When Fe<sub>Ga</sub>-Li<sub>Ga</sub> in wurtzite gallium(III) nitride (charge +1, spin 3, about Cs symmetry, nucleus: N with 3 Ga at 1.95 to 1.96 Å and 1 Li at 2.20 Å, 3.85 Å from the atom with the most spin, mean of 2 alike) is calculated with HSE06 hybrid DFT (remark: may be spin-contaminated), the ¹⁴N isotropic hyperfine coupling constant is 4.12 MHz, the nitrogen-14 anisotropic hyperfine parameter (A∥ − a)/2 is 5.89 MHz, the ¹⁴N quadrupole coupling constant e²qQ/h is 4.42 MHz, the η<sub>Q</sub> is 0.04, the local spin population from Voronoi analysis is 0.760 electrons and the spin-up minus spin-down s occupation in the atom's PAW sphere is 0.019 electrons.
When Li on Al's site next to Mg on Al's site in wurtzite AlN (P63mc) (charge -1, spin 1, about Cs symmetry, nucleus: N with 2 Al at 1.85 Å, 1 Mg at 2.02 Å and 1 Li at 2.15 Å, with the most spin) is calculated with DD-PBE0 on HSE06 geometries, the ¹⁴N isotropic hyperfine coupling constant is 9.17 MHz, the nitrogen-14 anisotropic hyperfine parameter (A∥ − a)/2 is 17.3 MHz, the ¹⁴N quadrupole coupling constant e²qQ/h is 5.94 MHz and the local spin population from Voronoi analysis is 0.763 electrons.